When USrON2 [Pnma, No. 62] is calculated with r2SCAN, the enthalpy of formation is -2.13 eV/atom.